With transition-state theory on ωB97M-V//r2SCAN+rVV10, we obtain for the reaction O-Hf(C5H5)(NMe2)2* + MeOH → O-Hf(C5H5)(NMe2)(OMe)* + HNMe2 (co-reactant's ligand exchange; following O-H* + HfCp(NMe2)3 → O-Hf(C5H5)(NMe2)2* + HNMe2; the grafted Hf is bonded to one O of the surface) on α-cristobalite SiO2(101) with 4.9 Q3 silanols (single Si-OH) per nm² (A = 1.63 nm² per surface cell) (remark: r2SCAN+rVV10 missed its lab check on barriers; a higher saddle may lie on the way; a lower path may exist) a log10 of the reaction rate per free site in s⁻¹ from the gas at 1 Torr and 100 °C of 4.2, a log10 of the reaction rate per free site in s⁻¹ from the gas at 1 Torr and 200 °C of 3.6, a log10 of the reaction rate per free site in s⁻¹ from the gas at 1 Torr and 300 °C of 3.2, a log10 of the reaction rate per free site in s⁻¹ from the gas at 1 Torr and 400 °C of 2.9, a log10 k_ads→TS (k in s⁻¹) at 100 °C of 6.5 and a log10 k_ads→TS (k in s⁻¹) at 200 °C of 7.9.